15R-SiC [R3m] was studied in DFT-PBE, where its lattice constant a equals 6.190 Å and its lattice constant c equals 37.97 Å. As measured, it has a = 3.073, c = 37.7 Å (15R, hexagonal axes).
In substituting for Mo (site 3 of 3) in Mo3ReS8 [Pmm2] (1 in 6) was studied in PBE+D3(BJ), where its lattice constant a equals 3.248 Å, its lattice constant b equals 11.70 Å, its lattice constant c equals 5.570 Å, its mean distance from the doped site to its 6 nearest neighbours equals 2.541 Å and its change in volume per atom equals 2.803 %.
Cd4Hg2SSe5 [P3m1] was studied in DFT-PBE, where its lattice constant a equals 4.370 Å and its lattice constant c equals 21.45 Å.
Within DFT-PBE, SnGeSb2Te5 [Cm] is found to have a lattice constant a of 13.90 Å, a lattice constant b of 6.212 Å, a lattice constant c of 9.809 Å, a density of 5.912 g/cm³, a mean distance to the nearest neighbour of 2.904 Å and a β of the conventional cell of 134.6 °. Experiment gives SnGeSb2Te5 (trigonal, P-3m1) a density of 6.46 g/cm³ (X-ray density).
Ce at the Ge position in β-germanium nitride [P63/m] (substitution level 1/12) was studied in DFT-PBEsol, where its lattice constant a equals 8.199 Å, its lattice constant c equals 3.139 Å, its mean distance from the doped site to its 4 nearest neighbours equals 2.140 Å and its change in volume per atom equals 4.830 %.
Phosphorus substituting for carbon (P(C)) in Zr3CN2 [P-1] (1 of 4 replaced) was studied in DFT-PBE, where its lattice constant a equals 3.319 Å, its lattice constant b equals 5.739 Å, its lattice constant c equals 8.772 Å, its mean distance from the doped site to its 6 nearest neighbours equals 2.468 Å and its change in volume per atom equals 3.490 %.
Within DFT-PBEsol, titanium substituting for calcium (Ti(Ca)) in CaPd5 [P6/mmm] (+1.6% biaxial strain in the (0001) plane, 1/6 doping) is found to have a lattice constant a of 5.341 Å, a lattice constant c of 4.316 Å, a mean distance from the doped site to its 18 nearest neighbours of 3.282 Å and a change in volume per atom of -0.497 %.
In4GaSc3N8 [P3m1] was studied in DFT-r2SCAN, where its lattice constant a equals 3.502 Å and its lattice constant c equals 22.10 Å.
Carbon substituting for germanium (C(Ge)) (site 4 of 5) in SiGe7 [Amm2] (1 of 28 replaced) was studied in DFT-r2SCAN, where its lattice constant a equals 3.936 Å, its lattice constant b equals 9.580 Å, its lattice constant c equals 9.692 Å, its mean distance from the doped site to its 4 nearest neighbours equals 2.089 Å and its change in volume per atom equals -3.764 %.
Within DFT-r2SCAN, InGa2P3 [I-4m2] is found to have a lattice constant a of 3.952 Å and a lattice constant c of 16.89 Å.
Within DFT-PBE, chlorine substituting for tellurium (Cl(Te)) (site 4 of 6) in CdZnTe2 [Pmm2] (with 8.33% chlorine) is found to have a lattice constant a of 4.583 Å, a lattice constant b of 4.580 Å, a lattice constant c of 19.21 Å, a mean distance from the doped site to its 4 nearest neighbours of 3.042 Å and a change in volume per atom of 2.521 %.
FeSe [P63/mmc] was studied in DFT-PBEsol, where its lattice constant a equals 3.720 Å, its lattice constant c equals 4.888 Å, its density equals 7.643 g/cm³, its mean distance to the nearest neighbour equals 2.457 Å and its shortest distance between two atoms equals 2.444 Å. Measurements on it find a = 3.632, c = 5.91 Å (B8_1) and a density of 6.7 g/cm³ (hexagonal, 298 K).
Within DFT-PBE, Bi substituting for Se in ZnSe [I-4m2] (under -1% of biaxial strain in the (001) plane, 1 in 16) is found to have a lattice constant a of 4.012 Å, a lattice constant c of 5.877 Å, a mean distance from the doped site to its 4 nearest neighbours of 2.640 Å and a change in volume per atom of 1.557 %.
Within DFT-PBEsol, gallium substituting for germanium (Ga(Ge)) in GeSiO4 [P-421m] (1 of 4 replaced) is found to have a lattice constant a of 4.317 Å, a lattice constant c of 5.608 Å, a mean distance from the doped site to its 6 nearest neighbours of 1.938 Å and a change in volume per atom of 1.034 %.
Within DFT-PBEsol, hafnium substituting for titanium (Hf(Ti)) (site 1 of 2) in Ti3CN2 [C2/m] (1 of 15 replaced) is found to have a lattice constant a of 5.207 Å, a lattice constant b of 9.048 Å, a lattice constant c of 3.012 Å, a mean distance from the doped site to its 6 nearest neighbours of 2.177 Å and a change in volume per atom of 1.787 %.
Within DFT-PBEsol, phosphorus substituting for germanium (P(Ge)) in SiGe [Pmna] (12.5% P doping, -3% biaxial strain in the (001) plane) is found to have a lattice constant a of 3.813 Å, a lattice constant b of 7.626 Å, a lattice constant c of 5.657 Å, a mean distance from the doped site to its 4 nearest neighbours of 2.368 Å and a change in volume per atom of -0.428 %.